Calculated properties

beryllium magnesium cadmium selenide (Be3MgCd2Se6) in C2
functional: DFT-LDA
energy of mixing from BeMgSe2 and BeCdSe2 in the P-4m2 structure: -2.009 meV/atom